Calculated properties

PBEsol predicts that the (001) surface of pyrite-type PtSb2 in Pa-3 (6.5 Å film) has an average distance from each atom to its closest neighbor of 2.589 Å, a height difference between the highest and lowest nuclei in the film of 4.536 Å and a smallest interatomic separation of 2.588 Å. PBEsol gives monoclinic In<sub>3</sub>GaN<sub>4</sub>(010) in #8 (3.4-Å-thick slab) an average distance from each atom to its closest neighbor of 1.944 Å, a height difference between the highest and lowest nuclei in the film of 2.746 Å and a smallest interatomic separation of 1.832 Å. r2SCAN predicts that tetragonal CaPd<sub>2</sub>Ge<sub>2</sub>(100) in #139 (6.4-Å-thick slab) has an average distance from each atom to its closest neighbor of 2.582 Å, a height difference between the highest and lowest nuclei in the film of 4.560 Å and a smallest interatomic separation of 2.415 Å. PBEsol predicts that wurtzite zinc oxide(10-10) (11.2-Å-thick slab) has an average distance from each atom to its closest neighbor of 1.915 Å, a height difference between the highest and lowest nuclei in the film of 9.333 Å and a smallest interatomic separation of 1.841 Å.